First-principles data

Task: estimate the PBEsol result for MoNiCuAl in P4mm (+1% isotropic strain within the (100) plane).
Answer: volume per atom 13 Å3/atom

Q: What does HSE06 give for MgSiO3 in P21/c (+2% isotropic strain within the (100) plane) (remark: doubtful: the cell isn't fully relaxed)?
A: The average electron effective mass is 0.44 m0.